InAl7N8 [Cm], Ru on In's site, an ordered alloy, with chemical potentials relative to the elements of -0.97 eV for Ru and 0 eV for In
functional: r2SCAN with HSE06 band edges
remark: an unsure finite-size correction; not checked against measurements
ΔEf(q = +3) with the Fermi energy at the VBM: -0.25 eV
ΔEf(q = -3) with the Fermi energy at the VBM: 17.15 eV

In-Ga-Zn oxide (amorphous, 2:3:1 metal atomic ratio), Zn atom (bonded to 3 O and 1 H; to 4 O without the defect; 1.74 Å from the defect) at interstitial H (charge -1; as H on metal; nearest metals Ga at 1.6 Å, Zn at 1.7 Å, Ga at 2.5 Å, Ga at 3.0 Å and In at 3.0 Å)
functional: DFT-r2SCAN
remark: such values missed their lab check; a learned potential made the glass; usually not the lowest form at this charge; includes a lasting rearrangement of the glass
C_Q (e²qQ/h) of ⁶⁷Zn: 23.1 MHz
quadrupolar asymmetry: 0.56

bare TiSi2(001) in the C54 phase, reaction Ru(tmm)(CO)3 → Ru(tmm)(CO)2* + CO* (Ru(tmm)(CO)3 = tricarbonyl(trimethylenemethane)ruthenium) at a full inhibitor layer of aniline (bound by aniline → C6H6N* + H*; 4.5 per nm²), less one molecule per cell,, supercell area of 1.57 nm²
functional: r2SCAN+rVV10
remark: not checked against measurements; a spectator ligand has slipped on or left its metal; other bonds change too; the inhibitors move aside, over an unknown barrier; the slab has a lower form
reaction energy to the adsorbed products, relative to the separated reactants: 0.34 eV

isolated slab with 8 metal-atom layers built from bulk ferroelectric Pca21 ZrO2 in the (011) orientation, polar axis [001], HF-covered surfaces (1 HF/38 Å² each)
functional: LDA on r2SCAN+rVV10 geometries
remark: not checked against measurements; includes the effect of the field from its faces' net charge; it may have no barrier to the lower form; only metastable
slab energy in excess of the bulk crystal and free HF at 0 K, divided by the total area of both surfaces: 0.705 J m-2
energy with respect to the bulk monoclinic (P21/c) phase and isolated HF at 0 K: 248.1 meV per cation

amorphous InGaZnO4 quenched at 3 K/ps, O atom (bonded to 1 In, 2 Ga and 1 Zn at 1.83 to 2.28 Å), defect-free quenched configuration #5
functional: HSE06 on r2SCAN geometries
remark: such values missed their lab check; a learned potential made the glass
nuclear quadrupole coupling constant C_Q of ¹⁷O: -4.07 MHz

atom of phosphorus in place of titanium at the coherent boundary between the (001) face of C54 TiSi2 and the O-terminated (0001) face of α-quartz SiO2, substituting on the most compressed Ti site, one solute atom per 0.59 nm², matched at 1:1 surface cells, rotated by 0.1°, SiO2 strained by -2.9% and -3.4%, with a the shortest axis and c the longest
functional: DFT-r2SCAN
remark: not checked against measurements; an idealized interface, with no sites tried inside the SiO2; the solute relaxes over 1 Å off that site
impurity segregation energy with respect to a substitutional lattice site in bulk TiSi2 (negative if bound): -2.34 eV

a-Ta2O5 (4.7 OH/nm²), (benzene)(1,3-cyclohexadiene)ruthenium adsorbed, supercell area of 1.27 nm²
functional: r2SCAN+rVV10
remark: one patch of a glass that a learned potential made; the slab has a lower form
shortest ruthenium–hydrogen distance, from the molecule to the surface: 2.64 angstrom
maximum Ru-C bond elongation upon adsorption: 3 %
Bader charge of the adsorbate: 0.08 e

amorphous indium zinc oxide with an atomic In:Zn ratio of 1:3, Zn atom (bonded to 3 O; 3.93 Å from the defect) at interstitial H (charge +1; as a hydroxyl; nearest metals Zn at 2.5 Å, Zn at 2.5 Å, Zn at 2.6 Å, Zn at 2.6 Å and Zn at 2.6 Å)
functional: LAK on r2SCAN geometries
remark: such values missed their lab check; a learned potential made the glass; includes a lasting rearrangement of the glass
C_Q (e²qQ/h) of ⁶⁷Zn: 48.4 MHz

the gas-phase reaction InH2(NEt2) → InH3 + EtN=CHMe
functional: PBE0-D3(BJ)
remark: not checked against measurements
enthalpy of reaction at 298 K: 96.0 kJ mol⁻¹
entropy of reaction at 298 K and 1 bar: 156 J/(mol K)

w-ZnO:Ca with Ca at 41.7% of cation sites, unstressed, disorder represented by a single Zn28Ca20O48 quasirandom cell
functional: DFT (LDA)
remark: not checked against measurements
thickness-extensional coupling factor squared, k_t²: 36.0 %

diamond-cubic germanium [#227], monovacancy, at the measured lattice, charge -3, spin 1/2, about C1 symmetry, nucleus: Ge with 3 Ge at 2.49 to 2.53 Å, with the most spin
functional: PBEsol on HSE06 geometries
remark: probably depends on the cell's size; sensitive to the k-mesh
Voronoi spin population of the atom: 0.119 electrons

Ir(111) surface with a 1/4 ML (2×2) oxygen overlayer in fcc hollow sites, C atom (in C2H5; bonded to 3 H and C) of reacted AlEt3 (split into C4H10Al (on Ir and O) and C2H5 (on O)), adsorption density 0.98 nm⁻²
functional: r2SCAN+rVV10
remark: other products may be lower
smallest bond length d(C–H): 1.09 angstrom
largest bonded C–H distance: 1.11 angstrom
length of the C–C bond: 1.51 angstrom
height h above the top non-H atom of the adsorbate-free slab: 2.0 angstrom

Ru(0001) slab with an ordered (2×2) overlayer of O adatoms in threefold hcp positions (¼ monolayer), Cl atom (in BCl2; bonded to B) of reacted BCl3 (split into BCl2 (on O and Ru) and Cl (on Ru)), adsorption density 0.99 nm⁻²
functional: r2SCAN ΔSCF on r2SCAN+rVV10 geometries
remark: not checked against measurements; other products may be lower
ΔEB(Cl 2p3/2) relative to B-bonded Cl in BCl3 gas with the surface's pre-adsorption work function added: -2.05 eV
initial-state Cl 2p3/2 chemical shift referenced to B-bonded Cl in the free BCl3 molecule, after adding the surface's pre-adsorption work function: -0.34 eV
final-state component ΔE_final of the Cl 2p3/2 shift from Cl bonded to B in BCl3 gas, after addition of the work function of the surface without adsorbate: -1.71 eV

Σ3 (111)[1-10] symmetric tilt grain boundary in CsCl-type NiAl, pulled perpendicular to the grain boundary at fixed cross-section and 0 K, 32-site bicrystal cell, 4.0 Å across at minimum, grains 14 Å thick, energy cutoff of 450 eV
functional: RPBE
remark: not checked against measurements; usually a few % past an instability
ideal tensile strength (ITS, max. normal stress): 20.6 GPa

amorphous In-Ga-Zn oxide (In:Ga:Zn = 2:2:1), Ga atom (bonded to 4 O at 1.82 to 1.86 Å), defect-free, quenched sample 1
functional: DFT-r2SCAN
remark: such values missed their lab check; a learned potential made the glass
⁷¹Ga quadrupole coupling C_Q (eQV_zz/h): -14.2 MHz
quadrupolar asymmetry: 0.73

monoclinic (P21/c) Hf0.5Zr0.5O2 with Gd on 3.12% and Sc on 3.12% of cation sites and compensating vacancies on 1.56% of O sites, unstressed, disorder represented by a single Hf15Zr15GdScO63 quasirandom cell
functional: r2SCAN+rVV10
ECN(Sc): 5.9
mean bond length at Sc sites: 2.112 angstrom
ECN(O): 3.4
mean bond length at O sites: 2.135 angstrom